a shorted capacitor of polar (Pca21) ZrO2 (111) between Ru(0001) electrodes, 6 cation planes thick, hcp Ru strained to fit the film, abrupt single-domain model, polarization counted from cubic fluorite, with 1/2 O added for each outermost cation at its top interface, polarized toward the top interface by PBEsol with a finer k-mesh on r²SCAN+rVV10 geometries (remark: not checked against measurements; includes any change in the interface's reconstruction) → ΔE vs. stoichiometric interface (ref. O2, 0 K, no correction) -3.06 eV per O added